Computed values

We ran optB88-vdW//rev-vdW-DF2 on Cp(ads) + O(ads) → cyclo[CCHCHCHCH](ads) + OH(ads) on the Rh(100) surface (remark: the same calculation in rev-vdW-DF2 missed its lab check) and found that its transition-state energy relative to the separately adsorbed reactants is 1.29 eV.
We ran RPBE on r2SCAN+rVV10 geometries on Re/1T-ZrS2 monolayer with one upper-face S monovacancy (one Re atom, no substrate) (remark: the same calculation in r2SCAN+rVV10 missed its lab check) and found that its adsorption energy at the most stable site, relative to the isolated atom (positive = bound) is 4.37 eV, its saddle-point energy for passing through, measured from the free-atom limit is -2.39 eV, its energy at the most stable site relative to an adatom on the pristine sheet is -0.51 eV and its energy at the top of the pass-through path measured from the adatom state on the pristine monolayer is 1.46 eV.
When an O atom (bonded to 1 In and 2 Ga; 3.01 Å from the defect) at an O vacancy (charge 0; the missing O was bonded to 1 In and 2 Ga; nearest metals In at 1.7 Å, Ga at 1.8 Å, Ga at 2.8 Å, Ga at 3.1 Å and In at 3.3 Å) in amorphous In-Ga mixed oxide with a molar In-to-Ga ratio of 1:2 is calculated with r²SCAN (remark: not checked against measurements; a learned potential made the glass; includes a lasting rearrangement of the glass; with the core hole its sign may differ), the O 1s binding energy shift in the initial-state approximation, relative to the O mean in the pristine film is 0.06 eV and the ΔEB(O 1s, initial state) with respect to the same site in the defect-free cell is -0.17 eV.
When a surface Si atom (bonded to O, Si and Ge, and to O of the adsorbate; 1.3 Å below the adsorbate-free surface's top heavy atom) beside reacted N2O (split into N2 (with no bond to the surface) and O (on Si)) on Si0.5Ge0.5(100), with OH on each dimer's Si and H on its Ge, on alternate sides of the row (coverage 0.82 per nm²) is calculated with r2SCAN on r2SCAN+rVV10 geometries (remark: one random arrangement of the alloy; other products may be lower), the ground-state QTAIM charge of Si is 1.81 e and the Bader charge on Si in the core-hole state, including the charge of the hole is 1.18 e.
When Ta on Al's site in α-Al2O3 in R-3c (net spin 3 μB at charge -1 and 2 μB at charge -2) is calculated with DD-r2SCAN (remark: such values missed their lab check), the vertical photoionization energy for electron emission from charge state -2 is 3.55 eV and the vertical emission energy for radiative hole capture at charge state -2 is 6.60 eV.
We ran transition-state theory on r2SCAN+rVV10 on the reaction Ge-Se + NH3 → Ge-NH2 + H-Se of one molecule with one Ge-Se bond in GeSe2 in non-crystalline form (one typical bond, r = 2.4 Å, θ(Ge–Se–Ge) = 101°, nearest neighbors of attacked Ge: 4 Se, of leaving Se: 2 Ge) (remark: not checked against measurements; a learned potential made the glass; the highest of 2 saddles; a higher saddle may lie on the way; no tunnelling or back reaction) and found that its log10 of the pre-exponential factor in s⁻¹ at 900 °C, including the zero-point contribution is 13.4.
When the reaction W-O + H2O → W-OH + H-O of one molecule with one W-O bond in amorphous WO3 (at one 1.94 Å bond picked as typical, with the attacked W bonded to 6 O, and the leaving O to 2 W at an angle of 121° to the bond) is calculated with rev-vdW-DF2 on r2SCAN+rVV10 geometries (remark: barely checked against measurements; a learned potential made the glass; other bonds change too; its cells are open ones, with large voids; probably about 0.2 eV too low, to judge by coupled cluster on molecules; the search is unsure in glasses with a metal; the highest of 2 saddles; includes the molecule's move from another atom, where it may react more easily; a higher saddle may lie on the way), the activation energy relative to the molecule's lowest-energy state next to the bond is 1.33 eV.
When an Al atom occupying a Sc lattice site next to a H interstitial defect in cubic scandium(III) oxide in Ia-3, cubic (lowest-energy configuration for each charge state) is calculated with DD-r2SCAN (remark: not checked against measurements), the relaxation volume ΔV_rel of the +1 charge state, Fermi energy at the valence band edge is -6.0 Å^3, the relaxation volume for q = +1, EF at the CBM is -4.7 Å^3, the biaxial strain coefficient of the defect formation energy ((001) plane, tensile positive), lowest value over all orientations, charge state +1, Fermi energy at the valence-band edge is 54 meV/%, the upper bound over defect orientations of the formation energy change per unit tensile biaxial strain in the (001) plane, charge +1, Fermi level at VBM is 114 meV/%, the rate of change of the formation energy with uniaxial-stress tensile strain along [110], q = +1, Fermi energy at the valence band edge, lowest value over orientations is 5 meV/% and the max. dE_f/dε over orientations (uniaxial stress ∥ [110], tensile ε > 0, q = +1, EF = E_VBM) is 48 meV/%.
When molybdenum hemicarbide (Mo2C) in Pbcn, orthorhombic (ζ-Fe2N prototype, lattice axes ordered a < c < b, tensile loading along [100], transverse and shear stresses relaxed) is calculated with r²SCAN, the separation of the molybdenum–carbon neighbours most extended by the load at 0% applied tensile strain is 2.104 Å, the separation of the molybdenum–carbon neighbours most extended by the load at 1% applied tensile strain is 2.106 Å, the separation of the molybdenum–carbon neighbours most extended by the load at 2.5% applied tensile strain is 2.111 Å, the separation of the molybdenum–carbon neighbours most extended by the load at 5% applied tensile strain is 2.119 Å, the separation of the molybdenum–carbon neighbours most extended by the load at 7.5% applied tensile strain is 2.128 Å and the separation of the molybdenum–carbon neighbours most extended by the load at 10% applied tensile strain is 2.138 Å.
We ran PBE0-D3(BJ)/SMD//B3LYP-D4 on Si–Si oxidation by HO2⁻(aq) in silicon modeled as the SiH(SiH3)2-SiH3 cluster (additional explicit waters: none, etchant: 1 mol/L, oxidation mechanism: stepwise) (remark: this method missed its lab check; no saddle was found, so a constrained structure stands in for it; in ωB97M-V/SMD it lies below a neighboring minimum, so is no barrier from that side; with so few waters the separated reactants lie too high, so the etchant seems too reactive) and found that its G(TS1) − G(separated reactants) for Si–O formation at 25 °C is 25.0 kJ mol⁻¹.
When an In atom (bonded to 4 O; to 5 O without the defect; 2.46 Å from the defect) at an O vacancy holding two H (charge +2; as one H on metal and a hydroxyl; the missing O was bonded to 4 In; nearest metals In at 2.1 Å, In at 2.5 Å, In at 2.6 Å, In at 3.1 Å and In at 3.7 Å) in amorphous indium gallium zinc oxide with an atomic ratio of In:Ga:Zn = 3:1:1 is calculated with LAK on r2SCAN geometries (remark: such values missed their lab check, which had only other elements; a learned potential made the glass), the nuclear quadrupole interaction constant C_Q(¹¹⁵In) is -276 MHz.
When an O atom (neighbours Zn at 2.07 Å (which has 4 O), In at 2.15 Å (5 O), In at 2.26 Å (5 O), In at 2.35 Å (6 O)) in amorphous indium gallium zinc oxide with an atomic ratio of In:Ga:Zn = 2:1:1 (defect-free, melt-quenched sample 5, broadened by 1 eV, energy scale aligned to the experimental peak of ZnO) is calculated with r2SCAN with half a core hole (remark: not checked against measurements; a learned potential made the glass), the oxygen K-edge photoabsorption cross section at peak 1 of 4 is 1.04 Mb, the cross section at the 2nd of 4 maxima in the O K-edge NEXAFS is 1.19 Mb, the O K-edge absorption cross section at the 3rd of 4 peaks is 0.40 Mb and the σ_abs at the 4th of 4 O K-edge maxima is 0.40 Mb.
When Sc on Zr's site in monoclinic ZrO2 in P21/c (net spin 2 μB at charge +1 and 1 μB at charge 0, in a metastable form at charge 0) is calculated with HSE (remark: the same atoms are lower as another defect; the host also self-traps holes; from an extrapolated curve; such barriers missed their lab check, and real ones can be far lower), the ΔEb for hole capture, q = 0 (classical, from potential energy curves along the configuration coordinate) is 0.11 eV and the Marcus activation energy for hole capture by the defect in charge state 0 is 0.10 eV.
We ran HISS on a W atom occupying a Hf lattice site next to a H interstitial defect in hafnium zirconate (HfZrO4) in Pc, monoclinic (total magnetic moment 0 μB for q = +3 and 1 μB for q = +2) (remark: the pair isn't bound at some charges; such values missed their lab check) and found that its vertical emission energy for radiative capture of an electron by the defect in charge state +3 is 2.15 eV and its vertical photoionization energy for electron emission from charge state +2 is 4.32 eV.
When N on C's site next to interstitial N in 4H-SiC in P63mc (4H polytype, charge +1, Cs symmetry, local vibrational mode: the 2nd highest of 5) is calculated with PBEsol at r2SCAN's lattice, the mode frequency (harmonic) is 1048 cm⁻¹.
We ran r2SCAN ΔSCF on r2SCAN+rVV10 geometries on a surface Hf atom (bonded to 3 O and 4 F, and to N of the adsorbate; 2.6 Å below the adsorbate-free surface's top heavy atom) beside intact adsorbed Hf(NMe2)4 on amorphous HfO2 with 6.7 F atoms/nm² (adsorption density 0.84 nm⁻²) (remark: its lab check passed, but had no case like this; one small patch, and a learned potential made the glass; the surface is metastable, as it has a lower form; less sure for a transition metal in a compound) and found that its ΔEB(Hf 4f7/2) relative to the substrate line is 0.61 eV, its Hf 4f7/2 core-level shift excluding final-state screening, relative to the same line of the substrate is 0.58 eV and its Hf 4f7/2 XPS shift due to final-state effects, measured from the substrate's own peak is 0.03 eV.
When a C atom (bonded to H and 2 C, and to Ru of the surface; one of 4 alike) of intact adsorbed HfCp2Cl2 on bare Ru(0001) (coverage 0.99 per nm²) is calculated with PBEsol ΔSCF on r2SCAN+rVV10 geometries (remark: its lab check passed, but had no case like this; partly dissociated, with a bond stretched by over 18%), the EB(C 1s) (EF = 0, calibrated to one experimental line) is 284.28 eV.
When rock-salt GaN co-doped with 37.5 at.% Zn and 12.5 at.% Mo (cation basis) (zero pressure, one Ga24Zn18Mo6N48 SQS) is calculated with HSE06 on r2SCAN+rVV10 geometries (remark: this method missed its lab check), the calculated band-gap energy (counting any defect levels) is 1.69 eV.
When the band of the bend of OH bonded to Si (mixed with the Si-O stretch of OH bonded to Si; 2 modes per cell) at the reacting site after the step O-H* + SiH3(NiPr2) → O-SiH3* + HNiPr2 on SiO2(101) (α-cristobalite, 4.9 single silanols/nm²) (A_cell = 1.6 nm²) is calculated with GGA-PBEsol (remark: not checked against measurements; another conformer than in r2SCAN+rVV10; the product may have lower forms), the absolute IR intensity A per cell (E-field perpendicular to the surface) is 100 km/mol.
When Pd at the coincidence interface of Mo(110) with β-Si3N4(0001) (one solute atom per 1.05 nm², matched at 15:2 surface cells, rotated by 19.5°, Si3N4 strained by 3.6% and 1.5%) is calculated with r²SCAN (remark: this method missed its lab check; an idealized interface, with no sites tried inside the Si3N4; the fracture surfaces are metastable), the Rice-Wang strengthening energy per solute atom (positive = strengthening, negative = embrittling), solute remaining on the Mo surface is 0.42 eV and the Δ(2γ_int), solute on the Mo fracture surface is 0.06 J/m^2.
We ran RPBE//rev-vdW-DF2 on the reaction SiCl4* → SiCl3* + Cl* on Si-terminated C54-TiSi2(111) precovered with 3.3 (Cp) per nm² (1.82 nm² cell) (remark: the reactant is unbound in this method, so this means little) and found that its transition-state energy relative to the adsorbed reactant is 1.93 eV.
When the reaction Ni* + 2 Cl* + DME(g) → NiCl2(DME)(g) (DME = 1,2-dimethoxyethane) at the added Ni atom (originally bonded to 4 Cl) on NiCl2(10-14) with an extra NiCl2 formula unit (A = 1.44 nm² per surface cell) is calculated with rev-vdW-DF2//r2SCAN+rVV10 (remark: not checked against measurements), the overall reaction energy per removed atom is 0.16 eV.
We ran LAK on r2SCAN geometries on an O atom (bonded to 2 In and 2 Zn; 3.93 Å from the defect) at an O vacancy with one H 2.0 Å away (charge -1; as H on metal; the missing O was bonded to 3 In and 1 Zn; the metals nearest to the vacant site are Zn at 1.5 Å, In at 2.0 Å, In at 2.3 Å, In at 2.8 Å and In at 3.0 Å) in amorphous In-Zn mixed oxide with a molar In-to-Zn ratio of 1:1 (remark: such values missed their lab check; a learned potential made the glass; it may ionize in a larger cell; metals trap two of the electrons, and in HSE06 such forms are almost never as stable as charge +1) and found that its ¹⁷O NMR quadrupolar coupling parameter C_Q is 2.55 MHz.
When the etch step (*N)2(*NH)SiF + HF(g) + HF(g) → (*N)(*NH)SiF2 + *NH + HF(g) (HF breaking the Si-N back bond (to *N), with a second HF as the proton's relay) on β-Si3N4(0001) with surface group densities of 6.0 nm⁻² for OH and 6.0 nm⁻² for NH (1.50 nm² slab model) is calculated with HSE06-D3(BJ)//r2SCAN+rVV10 (remark: not checked against measurements; the surface is metastable, as it has a lower form), the E_coads (both molecules before reaction, negative when bound) is -1.04 eV.